We ran r²SCAN ΔSCF on r²SCAN+rVV10 geometries on an O atom (bonded to H and O, and to Hf of the surface; donating an H bond to O) of intact adsorbed H2O2 on amorphous HfO2 with 6.7 OH per nm² (coverage 0.84 per nm²) (remark: its lab check passed, but had no case like this; one small patch, and a learned potential made the glass) and found that its O 1s core-level shift excluding final-state screening, relative to the same line of the substrate is 2.65 eV. When gaseous ZnMeBr (name: bromo(methyl)zinc) is calculated with ωB97X-D3(BJ), the Zn Hirshfeld charge is 0.49 e, the Hirshfeld charge of the methyl ligand is -0.19 e and the Br Hirshfeld charge is -0.30 e. When polar Pca2₁ ZrO₂ containing Yb on 12.5% of cation sites together with compensating O-site vacancies on 3.12% of O sites (stress-free, one quasi-random Zr28Yb4O62 cell, uniform polarization reversal through the tetragonal structure) is calculated with DFT (r2SCAN) (remark: the same calculation in r2SCAN+rVV10 missed its lab check; real films switch at far lower fields), the theoretical intrinsic coercivity from the steepest slope of the polarization-reversal path, forward is 6.0 MV/cm and the intrinsic coercive field for backward switching, from the steepest slope of the energy path is 6.8 MV/cm. We ran harmonic transition-state theory on optB88-vdW//rev-vdW-DF2 on the reaction CH3C(O)CHCHCHCHCH* + O* → CH2C(O)CHCHCHCHCH* + OH* on Mo(110) (remark: the same calculation in rev-vdW-DF2 missed its lab check on barriers; the barrier may be too low, as DFT didn't follow the whole path) and found that its log10 k_fwd (s⁻¹ per site, unit coverages) at 200 °C is -1.5, its log10 k_fwd (s⁻¹ per site, unit coverages) at 300 °C is 0.9, its log10 k_fwd (s⁻¹ per site, unit coverages) at 400 °C is 2.6 and its log₁₀(k_−1/s⁻¹), reverse step, per site with θ = 1 for each reacting adsorbate, T = 300 °C is 5.9. We ran PBE0-D3(BJ)//ωB97X-D3(BJ) on gaseous Te(NH2) (name: amidotellurium) (remark: not checked against measurements; a ground state's spin is unsure) and found that its first adiabatic ionization energy is 8.11 eV. We ran DFT (r2SCAN) on Mn at the Σ9 (221)[1-10] symmetric tilt grain boundary in fcc Ir (substituting for Ir 0.6 Å from the boundary plane, one solute atom per 0.89 nm²) (remark: this method missed its lab check) and found that its energy of the segregated solute minus that of the solute on a substitutional site in bulk Ir is 0.26 eV. When polar Pca2₁ Hf₀.₅Zr₀.₅O₂ containing Dy on 6.25% of cation sites together with compensating O-site vacancies on 1.56% of O sites (stress-free, one quasi-random Hf15Zr15Dy2O63 cell, lowest unconstrained path found for polarization reversal in 32 formula units) is calculated with HSE06 on r²SCAN+rVV10 geometries (remark: not checked against measurements), the polarization reversal barrier is 39.7 meV per formula unit. We ran ωB97M-V/SMD//B3LYP-D4 on Si(OSiH₃)(GeH₃)₂-GeH₃(aq) (before any attack on the bond shown by the dash) and found that its Wiberg index of the scissile Si–Ge bond to the leaving group is 0.95, its charge of the central Si in Knizia's intrinsic atomic orbital scheme is 0.62 e, its q_IAO(leaving Ge) is 0.20 e, its HOMO level is -9.113 eV and its LUMO level (possibly a diffuse orbital) is 0.931 eV. We ran transition-state theory on HSE06-D3(BJ)//r²SCAN+rVV10 with a ωB97M-V cluster correction on the etch step (*O)3SiF + H2O(g) + H2O(g) → (*O)2SiF(OH) + *OH + H2O(g) (H2O breaking the Si-O back bond, with a second H2O as the proton's relay) on amorphous SiO₂ surface bearing 4.1 OH per square nanometer (at the Si that starts bonded to F at 1.58, O at 1.60, O at 1.61 and O at 1.63 Å, whose 1.61 Å bond breaks, 1.45 nm² cell) (remark: r2SCAN+rVV10 missed its lab check on barriers; a higher saddle may lie on the way; one patch of a glass that a learned potential made; one site of one small amorphous model; other bonds change too; the reference surface relaxed to a lower form; the surface is metastable, as it has a lower form) and found that its log10 of the rate constant in s⁻¹ for reaction from the adsorbed state at 25 °C is -5.2, its log10 of the rate constant in s⁻¹ for reaction from the adsorbed state at 250 °C is 1.1 and its log10 of the rate constant in s⁻¹ for reaction from the adsorbed state at 600 °C is 4.3. We ran HSE06 (partly with r²SCAN force constants) + T-matrix and Boltzmann transport on the Mo_{Ga} defect in cubic GaP (charge +1, 2 unpaired electrons, no free-carrier scattering, 1e20 defects/cm³, 300 K, relaxation-time approximation) (remark: the same calculation in r2SCAN missed its lab check on dopants that give free carriers; the defect's scattering is probably a little low; leaves out scattering by the defect's spin or reorientation; from a small supercell, whose images affect the defect strongly) and found that its ν at 50% cumulative κ_L is 1.8 THz and its cutoff phonon mean free path for 50% accumulation of κ_lat is 670 nm. We ran HSE06 on r²SCAN geometries (VASP) on Zr substituting for Si at an extrinsic stacking fault (ESF) on (111) in Si (Fd3̄m) (charge 0, relative to its site in the bulk) (remark: not checked against measurements; a lower structure may be missing) and found that its relative energy of the site with local cubic stacking at a distance of 1.2 Å from the middle of the fault is -0.521 eV and its E_site at d = 2.0 Å from the fault center (hexagonal layer) is 0.044 eV. We ran transition-state theory on r²SCAN+rVV10 on one H2O molecule in amorphous hydrogenated silicon-rich nitride (SiN:H) with 13 atomic percent hydrogen (simulation cell Si₅₂N₅₆H₁₆) (at one cell's bottleneck, in a ring of 8 Si and 6 N atoms, centred 1.73 Å from the nearest atom of the undisturbed glass, closest contact H to H 1.19 Å) (remark: not checked against measurements; the glass is a bond-switching model; for the intact gas, which may also react with the glass; uncertain by an order of magnitude or more; a real film may be far more permeable) and found that its log10(P in mol/m/s/Pa) for the given cell, dilute-gas regime, 200 °C is -61.6 and its log10(P in mol/m/s/Pa) for the given cell, dilute-gas regime, 400 °C is -48.2. When an Rh-rich APB in CsCl-structure RhAl, boundary plane (1 1 1), APB vector 1/2[1 1̄ 1] is calculated with DFT (r2SCAN), the excess volume per area (against the perfect crystal with as many atoms) is 0.20 Å, the minimum Al–Al separation is 2.70 Å, the minimum Al-Rh internuclear distance is 2.46 Å and the minimum Rh–Rh separation is 2.76 Å. When the Ir cluster of 5 atoms on the hydroxylated α-Al₂O₃(0001) surface, with 15.3 bridging OH per nm² (lowest form found, unreacted with the surface) is calculated with rev-vdW-DF2 (remark: the same calculation in r2SCAN+rVV10 missed its lab check), the island binding energy per atom with respect to well-separated adatoms (> 0 if bound) is 2.87 eV, the E_detach (one atom to an isolated adatom) is 3.36 eV, the excess energy per atom relative to the bulk metal is 3.26 eV, the E_b/n relative to isolated gas-phase atoms (positive = bound) is 4.45 eV and the E_3 + E_2 − E_N (adsorbed clusters, N the total number of atoms) is 4.23 eV. We ran DFT (r2SCAN) on vacancy-mediated Ga diffusion on the Cu sublattice in fcc Cu (path: the lowest for long-range travel) and found that its barrier height for migration is 0.82 eV. When the Y-Nb-Sn compound YNb₆Sn₆ (P6/mmm) (r2SCAN structure) is calculated with PBEsol + Boltzmann transport with a constant relaxation time (remark: the same calculation in r2SCAN missed its lab check on Hall coefficients for a constant mean free path), the low-field ordinary Hall constant at 295 K for a field applied along the a direction (positive if hole-like) is -12.2 ×10⁻¹⁰ m³/C, the low-field ordinary Hall coeff. (295 K, B ∥ c, n-type negative) is -4.24 ×10⁻¹⁰ m³/C and the ordinary Hall coefficient R_0 in the weak-field limit at 295 K, averaged over directions (negative for electron-like carriers) is -9.57 ×10⁻¹⁰ m³/C. We ran RPBE-D3//r²SCAN+rVV10 on BCl₃ on bare tetragonal rutile SnO₂(110) (coverage 0.78 per nm², intact) (remark: not checked against measurements; depends on the slab's thickness; at best metastable, as a reacted form is lower in r2SCAN+rVV10) and found that its adsorption energy (negative if bound) is -0.49 eV. When the reaction CH4* → CH3* + H* on Al-terminated θ-CuAl2(001) precovered with 8.2 CH3 per nm² (1.46 nm² cell) is calculated with optB88-vdW//rev-vdW-DF2 (remark: the same calculation in rev-vdW-DF2 missed its lab check on clean surfaces' barriers; the surface itself rearranges; the layer rearranges into a higher form than its reference, and a lower one may exist), the E_a,rev (from separately adsorbed products) is 1.57 eV. When the Li + Bi system (two neutral atoms in free space) (lowest electronic state found, the interaction energy over the bare nuclei's repulsion) is calculated with scalar-relativistic r²SCAN (remark: not checked against measurements), the V(r)/[Z₁Z₂e²/(4πε₀r)] at a separation of 0.4 Å is 0.0907, the V(r)/[Z₁Z₂e²/(4πε₀r)] at a separation of 0.45 Å is 0.0743, the V(r)/[Z₁Z₂e²/(4πε₀r)] at a separation of 0.5 Å is 0.0617 and the V(r)/[Z₁Z₂e²/(4πε₀r)] at a separation of 0.6 Å is 0.0440. When the etch step *OH + *OH → *O + H2O(g) (H2O forming from OH and a neighbouring OH; once the site has reacted with 2 HBr) on TiO₂ (rutile, P4₂/mnm, clean (110) surface) (1.15 nm² cell) is calculated with RPBE//r²SCAN+rVV10 (remark: not checked against measurements; a better way to the gas may need less; sensitive to the slab's thickness; the initial surface may have a lower form), the E_a,overall (largest rise from any state to a later one, incl. desorption) is 1.18 eV. We ran rev-vdW-DF2 on AlMeCl2 adsorbed on Ru(0001), with a quarter layer of O in hcp hollows (2×2) (coverage 0.99 per nm², intact) (remark: not checked against measurements; counts from the monomer, though the vapour can be largely dimers) and found that its adsorption energy (negative if bound) is -2.14 eV. We ran HSE06 + Boltzmann transport with a constant relaxation time on Y5Ni2Bi (I4/mcm) (r2SCAN structure) (remark: the same calculation in r2SCAN missed its lab check on Hall coefficients for a constant mean free path) and found that its low-field ordinary Hall constant at 295 K for a field applied along the a direction (positive if hole-like) is 9.45 ×10⁻¹⁰ m³/C, its low-field ordinary Hall coeff. (295 K, B ∥ c, n-type negative) is -8.49 ×10⁻¹⁰ m³/C and its ordinary Hall coefficient R_0 in the weak-field limit at 295 K, averaged over directions (negative for electron-like carriers) is 3.47 ×10⁻¹⁰ m³/C. We ran r²SCAN+rVV10//rev-vdW-DF2 on an adlayer of atomic O on Al-terminated Al3Ta(110) (1.4 nm² cell) (remark: not checked against measurements; the surface itself rearranges; lies above a mixture of thinner and denser layers in rev-vdW-DF2; may be far too high, as forms that rebuild the surface were set aside) and found that its integral formation energy per adsorbate at 17.2 nm⁻², referred to gaseous O₂ is -4.28 eV. We ran hybrid DFT (HSE06) on Na₃B₂₀ (sodium boride) (Cmmm) (r2SCAN structure, axes c < a < b) and found that its Sharvin conductance per unit area through the (111) plane is 0.220 ×10¹⁵ S/m². We ran DFT-PBEsol on Sn-doped polar orthorhombic (Pca2_1) HfO₂ with Sn on 3.12% of the cation sites and uncompensated vacancies on 1.56% of the O sites (stress-free, one quasi-random Hf31SnO63 cell, single domain, axis 1 the long one and 3 along the polarization as counted from fluorite) (remark: not checked against measurements) and found that its piezoelectric coefficient d33 is -1.7 pm/V, its piezoelectric coefficient d31 is -2.9 pm/V, its piezoelectric coefficient d32 is -2.4 pm/V, its piezoelectric coefficient d15 is -3.0 pm/V, its piezoelectric coefficient d24 is 7.8 pm/V and its substrate-clamped piezoelectric response d33,f along c is -3.33 pm/V. We ran r²SCAN + T-matrix and Boltzmann transport on Mo on Ga's site in alpha-Ga2O3 (R-3c) (charge +3, no free-carrier scattering, 1e20 defects/cm³, averaged over directions) (remark: this method missed its lab check on dopants that give free carriers; the defect's scattering is probably a little low; the change in the bonds probably reaches beyond the atoms calculated) and found that its lattice thermal conductivity at room temperature with defect scattering from force-constant changes only is 13.6 W/(m·K). When the 32 In atoms in amorphous In-Ga-Zn oxide (In:Ga:Zn = 4:2:3) (defect-free, quenched sample 5) is calculated with r²SCAN with semicore states (remark: such values missed their lab check, which had only other elements; a learned potential made the glass), the ¹¹⁵In C_Q magnitude averaged over all sites is 216 MHz, the mean indium-115 quadrupolar coupling magnitude C_Q for the 15 atoms with 5 oxygen nearest neighbours is 230 MHz and the mean indium-115 quadrupolar coupling magnitude C_Q for the 16 atoms with 6 oxygen nearest neighbours is 193 MHz. We ran DFT (LDA) on TiO₂ in the rutile structure with Zr occupying 1 of the Ti sites in 8 formula units ((110) film clamped to the lattice of SnO2, space group Cm, the ideal rutile cell's axes a ≤ b, single domain at 0 K and fixed strain) (remark: the same calculation in r2SCAN+rVV10 missed its lab check; functionals give different space groups; for one orientation of the dopants; the cell is polar, so this may be a frozen ferroelectric's response; undoped rutile TiO2 comes out much too soft) and found that its average total (electronic + ionic) dielectric constant is 125, its static k value in the film thickness direction is 95.5, its ε_a(0) is 83.0, its total (electronic + ionic) dielectric constant along b is 83.0 and its static permittivity parallel to the c axis is 209. When an O vacancy (charge +2) in amorphous indium gallium oxide with an atomic In:Ga ratio of 1:2 is calculated with DFT (r2SCAN) (remark: not checked against measurements; a learned potential made the glass; without the cell's charged background, about 0.2 eV higher per unit of positive charge; with the core hole its sign may differ; some sites include a lasting rearrangement of the glass), the initial-state O 1s BE shift (avg. over O within 4 Å of the defect vs. same atoms without it, avg. of 8 sites) is 0.20 eV, the ΔBE(O 1s) (initial state, with defect minus without for the same atoms, mean over O at r ≤ 4 Å from the defect, min over 8 sites) is -0.03 eV and the initial-state chemical shift of the O 1s binding energy (average for neighbouring O atoms up to 4 Å from the defect, relative to their own defect-free values, upper end of the range over 8 sites) is 0.33 eV. When an In atom (bonded to 5 O at 2.04 to 2.25 Å) in melt-quenched amorphous InGaZnO₄ (quench rate 270 K/ps) (defect-free, quenched sample 1) is calculated with DFT (r2SCAN) (remark: such values missed their lab check, which had only other elements; a learned potential made the glass), the ¹¹⁵In C_Q is -232 MHz and the EFG asymmetry parameter η is 0.26. We ran DFT-PBEsol on tetragonal (P42/nmc) ZrO2 with Ge on 6.25% of the cation sites (clamped to the polar phase's (111) plane at +1% biaxial strain, in its own lowest orientation, one quasi-random Zr30Ge2O64 cell) (remark: not checked against measurements) and found that its shortest lattice parameter of the pseudocubic cell is 5.068 Å, its length of the middle pseudocubic axis is 5.084 Å and its longest edge of the pseudocubic cell is 5.212 Å. We ran HSE06 on r²SCAN geometries on an O atom (bonded to 3 In and 1 Ga; 3.63 Å from the defect) at interstitial H (charge -1; as a hydroxyl; nearest metals Zn at 2.5 Å, In at 2.7 Å, In at 2.8 Å, Ga at 2.9 Å and Zn at 2.9 Å) in amorphous In-Ga-Zn oxide (In:Ga:Zn = 2:2:1) (remark: such values missed their lab check; a learned potential made the glass; it may ionize in a larger cell; metals trap two of the electrons, and in HSE06 such forms are almost never as stable as charge +1; includes a lasting rearrangement of the glass) and found that its ¹⁷O quadrupolar coupling constant C_Q is -3.04 MHz.